DFT results

formula & space group & case & method & remark & bulk modulus [GPa] \\
\hline
ZnAg2SiSSe3 & Cm & - & PET-OMat-S (machine-learned potential) & - & 53 \\
Tl2GaZr & I4/mmm & - & PET-OMAD-S (machine-learned potential) & - & 85 \\
Ba2PbSrO4 & P4/mmm & - & WC & - & 87 \\
ZnTaHf & Ima2 & - & DFT-PBEsol & - & 153 \\
TiHfNS & R3m & - & DFT-PBEsol & - & 198 \\
K3EuBi2S6 & C2/m & - & DFT-PBEsol & - & 41 \\
PbSnGe4 & Imm2 & - & DFT-HSE06 & - & 53 \\
TaAl3 & Pm-3m & - & DFT-PBEsol & - & 132 \\
CaSr2O3 & P-3m1 & - & PET-OMat-S (machine-learned potential) & - & 89 \\
V2TiO4 & Imma & - & DFT-PBEsol & - & 192 \\
PbSc2SnO6 & R3 & - & DFT-HSE06 & - & 152 \\
RbPBr6 & C2/m & - & DFT-r2SCAN & - & 9 \\
ZnCd3Mg2Te6 & P-4m2 & - & DFT-PBEsol & - & 41 \\
CsAgOsO4 & I-4 & - & MACE-MPA-0 (machine-learned potential) & - & 17 \\
Cd2CaRb2Te4 & C2/m & - & DFT-PBEsol & - & 20 \\
Ca2MgTeS2 & C2/c & - & DFT-PBEsol & - & 54 \\
ZrHfMg2N4 & P2/m & - & DFT-PBEsol & - & 190 \\
CsBe2Cl5 & C2 & - & DFT-PBEsol & - & 12 \\
RuMo2W3 & P4/mmm & - & PET-OMAD-S (machine-learned potential) & - & 289 \\
GaCuHf4 & I422 & - & MACE-MPA-0 (machine-learned potential) & - & 118 \\
Mo5Nb3 & P-4m2 & - & PET-OMAD-S (machine-learned potential) & - & 218 \\
ZnTl2SiTe4 & I-42m & - & BEEF-vdW & - & 21 \\
SnRhSr & P4/nmm & - & DFT-PBEsol & - & 52 \\
Rb2H2Te & C2/c & - & DFT-PBEsol & - & 13 \\
ZrMg2O4 & C2/m & - & DFT-PBEsol & - & 136 \\
InCaGeH & P3m1 & - & SevenNet-l3i5 (machine-learned potential) & doubtful: it relaxed to a cell whose proportions differ from the given one's by over 8% & 42 \\
Cu3Ti & Fm-3m & - & DFT-HSE06 & - & 140 \\
AlGaZnS2O2 & C2 & - & DFT-PBEsol & - & 68 \\
BaPdAs & P-6m2 & in the LiBaAs lattice & PET-OMAD-S (machine-learned potential) & - & 47 \\
InAl3Ni2 & Pn-3m & - & MACE-MPA-0 (machine-learned potential) & - & 93 \\
CdCu2I4 & P-42m & - & PET-OMat-S (machine-learned potential) & - & 21 \\
copper(II) phosphide & P-4m2 & - & DFT-PBEsol & - & 136 \\